With rev-vdW-DF2, we obtain for adsorbed SiCl4 on tetragonal MoSi2(112) (Si termination, 5.6 I/nm² preadsorbed) (periodic surface cell of 1.24 square nanometres) (remark: this method missed its lab check on clean surfaces; the surface itself rearranges) an Ead (negative = bound) of -0.30 eV and a weakening of adsorption relative to the clean surface (positive if weaker) of 0.11 eV.

Calculations on F_O in amorphous In-Ga-Zn-O (In:Ga:Zn = 5:1:6) (averaged over sites) with HSE06 + transition-state theory with r2SCAN prefactors (remark: a learned potential made the glass; not checked against measurements; a lower hop is often missed; one hop doesn't show how mobile it is) yield a log₁₀(k/s⁻¹) for the lowest-barrier F hop to another site, q = +1, 100 °C of -10.9, a log₁₀(k/s⁻¹) for the lowest-barrier F hop to another site, q = +1, 250 °C of -4.1 and a log₁₀(k/s⁻¹) for the lowest-barrier F hop to another site, q = +1, 400 °C of -0.4.

With rev-vdW-DF2, we obtain for the reaction HCl* + O* → OH* + Cl* on Al/Cu-terminated θ-CuAl2(101) a breaking Cl-H bond distance at the TS of 1.39 angstrom, a d(H–O) at the transition state for the incipient bond of 1.50 angstrom, a rigid-slab imaginary frequency at the first-order saddle point, given as a positive number of 75 1/cm, a net adsorbate charge at the transition state from Bader analysis of -1.83 e and a ZPE(TS) − ZPE(reactant state) of 0.01 eV.

With PBE0-D3(BJ)//ωB97X-D3(BJ), we obtain for the reactant complex of the gas-phase abstraction Cu(dmap)2 + CH3 → Cu(CH3N(CH3)CH2C(CH3)O)(dmap) + CH4 (singlet; dmap: 1-dimethylamino-2-propoxide) (remark: not checked against measurements) a H − H(separated reactants) at 298 K of -45.0 kJ/mol.

Calculations on interstitial oxygen near the interface between amorphous HfO2 and the underlying amorphous InGa3Zn2O8 (layer: amorphous HfO2, distance from interface 2: 4.1 Å, bonded atoms: 2 Hf + 1 O (charge 0), 5 Hf (charge -2)) with DFT-HSE06 (remark: one site in one model; its depth differs with its charge) yield a net spin magnetic moment in charge state -1 of 1 Bohr magnetons, a shortest interatomic distance from the O atom to a bonded neighbour, Hf, charge state -1 of 2.082 angstrom, an IAO-based partial atomic charge on O at total charge -1 of -0.62 e and a Hirshfeld spin population of the most spin-polarized atom, O, charge state -1 of 0.55 Bohr magnetons.

With DFT-r2SCAN, we obtain for Tc on Ga's site in wurtzite GaN (space group P63mc) (charge 0, atom: N with 3 Ga at 1.94 to 1.95 Å and 1 Tc at 2.00 Å, 2.0 Å from the defect) a N Bader charge q (ground state) of -1.50 e and a Bader charge difference Δq of N (defective minus pristine crystal) of 0.11 e.

Calculations on O_i in a-Ga-Zn-O (Ga:Zn = 1:2) (at a site where it rests at charge 0 as a peroxide ion, with O bonded to Zn at 1.97 Å, Ga at 2.21 Å, Zn at 2.24 Å, and O bonded to Zn at 1.93 Å, Zn at 2.00 Å, Fermi level at the conduction band minimum, against ½O2) with HSE06 (relaxed in HSE06) (remark: a learned potential made the glass; not checked against measurements, and a related check on crystals missed; one site in one model; includes a lasting rearrangement of the glass) yield an E^f (q = -2) of -2.10 eV.

With DFT-r2SCAN, we obtain for the C_As-Si_Ga associate in GaAs (charge 0, C3v symmetry, local vibrational mode: the highest of 4, shared by the defect's C and Si) an ω_harm of 641 1/cm, a harmonic frequency calculated in the 64-atom host supercell with one k-point of 651 1/cm, a harmonic LVM frequency ω with ³⁰Si instead of ²⁸Si as the defect Si atom of 637 1/cm and a harmonic vibrational wavenumber after ¹²C → ¹³C isotopic substitution of the defect's C of 621 1/cm.

With DFT-r2SCAN, we obtain for a Ga atom (with a share of the trapped electrons; neighbours O at 1.89, 1.91, 2.08 and 2.08 Å; nearest metal In at 2.66 Å; 1.85 Å from the defect) at an O vacancy (charge 0; the missing O was bonded to 1 In and 2 Ga; nearest metals In at 1.8 Å, Ga at 1.8 Å, Ga at 2.7 Å, Ga at 3.0 Å and In at 3.6 Å) in amorphous In-Ga mixed oxide with a molar In-to-Ga ratio of 2:1 (remark: such values missed their lab check; a learned potential made the glass; the structure isn't a minimum in HSE06; it may ionize in a larger cell) a ⁷¹Ga quadrupole coupling C_Q (eQV_zz/h) of 29.7 MHz and a quadrupolar asymmetry parameter ηQ of 0.42.

Calculations on a C atom (bonded to 2 H at 1.08 to 1.09 Å and 2 Si at 1.95 to 1.98 Å; bonded to the added H; 0.7 Å into the amorphous SiO2 from the interface at the Si face (0001) of 4H-SiC) at interstitial H (charge 0; spin moment 1 μB; 1.2 Å into the amorphous SiO2 from the interface at the Si face (0001) of 4H-SiC) in a stack of SiO2 on polar 4H-SiC surfaces with PBEsol ΔSCF on HSE06 geometries (remark: atoms' shifts narrowly missed their lab check; one small model of the interface) yield a C 1s binding-energy shift excluding final-state screening, vs. the same atom with no defect of -0.71 eV and a final-state (screening) contribution to the C 1s binding energy shift relative to the same atom in the defect-free structure of 0.52 eV.

Calculations on an extra Y atom in FSG dielectric (SiOF) (7% F) (in the +2 charge state, mean over the most stable site of each cell) with DFT-r2SCAN (remark: the glass is a bond-switching model) yield an Y Bader charge of 1.76 e and a net spin magnetization of 1 Bohr magnetons.

Calculations on the Ge-Ge bond of the germanium cluster model GeH(GeH3)2-GeH3 undergoing oxidation by H2O2 plus HCl in aqueous solution (microsolvated by 3 additional waters, 1 M etchant with its components preassociated, oxidation in a single step) with ωB97M-V/C-PCM//B3LYP-D4 (remark: this method missed its lab check; probably too high, as this functional overestimates saddles with a long O-O bond) yield a ΔG‡ relative to separated reactants for 2 Ge-O bonds forming, Ge-Ge bond breaking, O-O bond breaking and H transfer, 25 °C of 157.0 kJ/mol.

Calculations on the band of the bend of CH bonded to two C and Cu (mixed with the bend of CH bonded to two C and Ru; the 6th highest in wavenumber of 8 such; one mode per cell) at the reacting site after the step RuCp2 → Ru(C5H5)* + C5H5* on bare Cu(111) (0.9 nm² cell) with rev-vdW-DF2 (remark: such values missed their lab check in r2SCAN+rVV10; the product may have lower forms) yield a harmonic vibrational wavenumber ν̃ of 787 1/cm.

With DFT-HSE06, we obtain for an O vacancy with added NH near the interface of monoclinic HfO2(001) on amorphous SiO2 (0.2 Å into the monoclinic HfO2 from interface 1) (remark: one site in one model) a net spin magnetic moment in charge state +1 of 1 Bohr magnetons and a Hirshfeld spin population of the most spin-polarized atom, O, charge state +1 of 0.78 Bohr magnetons.

Calculations on an O atom (bonded to 2 In and 2 Zn; 3.76 Å from the defect) at an O vacancy (charge 0; the missing O was bonded to 5 Zn; nearest metals Zn at 1.7 Å, Zn at 1.8 Å, Zn at 2.0 Å, Zn at 2.1 Å and Zn at 2.5 Å) in amorphous In-Zn oxide (In:Zn = 1:2) with DFT-r2SCAN (remark: not checked against measurements; a learned potential made the glass; it may ionize in a larger cell; with the core hole its sign may differ) yield an initial-state chemical shift of the O 1s binding energy from its mean in the defect-free film of -0.34 eV and a defect-induced initial-state shift in the O 1s binding energy of the same atom of 0.00 eV.

Calculations on the saddle point for the gas-phase W(OH)Cl4 + H2O → W(OH)2Cl3 + HCl protonolysis reaction (doublet reaction channel) with ωB97X-D3(BJ) yield a d(W–Cl) of the breaking bond of 2.70 angstrom, a MBO of the breaking W–Cl bond of 0.41, a d(H–O) of the breaking bond of 1.42 angstrom, a MBO of the breaking H–O bond of 0.25, a forming W–O bond length of 1.99 angstrom and a Mayer bond order of the incipient W···O bond of 0.86.

With DFT-r2SCAN, we obtain for monoclinic ZrO2 (space group P21/c, no. 14) (shear along [00-1] on (110) with the remaining stresses relaxed, baddeleyite cell with a < b < c and β = 99°) a volume strain εV under 11.4% applied shear strain of 1.6 %, a volume strain εV under 11.8% applied shear strain of 1.8 % and a volume strain εV under 12.2% applied shear strain of 2.3 %.

With r2SCAN on HSE06 geometries, we obtain for the Ca_Ga-Va_O associate in β-Ga2O3 (space group C2/m, no. 12) (charge 0, spin 1/2, on the O site with 3 Ga at a mean 1.91 Å and the Ga site with 6 O at a mean 2.00 Å, about C1 symmetry, nucleus: O with 4 Ga at 1.86 to 2.07 Å, 1.86 Å from the atom with the most spin) (remark: this charge is never the stable one) an electric quadrupole interaction constant eQV_zz/h of O-17 of -2.40 MHz and an integrated spin magnetization in the atom's Voronoi volume of 0.043 electrons.

Calculations on HfO2:(La,V) in the polar Pca2₁ phase, on 9.38% and 9.38% of cation sites respectively (unstressed, disorder represented by a single Hf26La3V3O64 quasirandom cell) with r2SCAN+rVV10 (remark: the polar phase is strongly distorted) yield a mass density of 9.368 g/cm3 and an effective polar phonon frequency ω_eff of 258 1/cm.

Calculations on the reaction Ru(chd)(CO)3* → Ru(CO)3* + chd* on Ru(0001) precovered with 3.8 CO per nm² (1.59 nm² cell, chd: 1,3-cyclohexadiene) with optB88-vdW//rev-vdW-DF2 (remark: the same calculation in rev-vdW-DF2 missed its lab check on clean surfaces' barriers; only an estimate, as no saddle converged) yield an energy barrier for the surface reaction from the adsorbed initial state of 1.63 eV and an apparent activation energy relative to the gas-phase reactant of -1.91 eV.

With HSE06 ΔSCF on r2SCAN geometries, we obtain for Pt on Mg's site in MgO (space group Fm-3m) (charge -2, atom: Mg with 4 O at 1.98 to 2.17 Å and 1 Pt at 2.34 Å, 2.3 Å from the defect) (remark: such values missed their lab check, which had only other elements; the frozen core may make Mg's shifts 10 to 20% too large) a Mg 2p core-level shift relative to the perfect crystal of -1.26 eV.

With HSE06 + a hydrogenic model with r2SCAN's band mass, we obtain for Cl_O in orthorhombic ordered Mg0.5Zn0.5O (space group Pmc21, no. 26) (chemically ordered alloy, host site 2a with 2 Mg/2 Zn coordination, d_avg = 1.98 Å) (remark: the host's gap may be too narrow; this method missed its lab check) a charge-state transition level (+/0) referenced to the VBM of 3.78 eV and a charge-state transition level (+/0) under the CBM of 0.08 eV.

Calculations on an O atom (bonded to 1 In, 1 Ga and 2 Zn; 3.55 Å from the defect) at an O vacancy (charge 0; the missing O was bonded to 1 In and 3 Zn; nearest metals In at 1.4 Å, Zn at 1.9 Å, Zn at 2.0 Å, Zn at 2.2 Å and Zn at 3.2 Å) in amorphous mixed oxide of indium, gallium and zinc in the atomic proportions 2:1:3 with LAK on r2SCAN geometries (remark: such values missed their lab check; a learned potential made the glass) yield a ¹⁷O quadrupole coupling C_Q (eQV_zz/h) of 4.31 MHz.

Calculations on Re_Si in orthorhombic TiSi2 (space group Fddd, no. 70) (chemical potentials bounded by the elemental phases or spontaneous vacancy formation, competing compounds not considered) with PBEsol on r2SCAN geometries (remark: not checked against measurements) yield a solution energy of Re under Ti-rich conditions, relative to bulk Re of 0.91 eV and a solution energy of Re under Si-rich conditions, relative to bulk Re of 1.91 eV.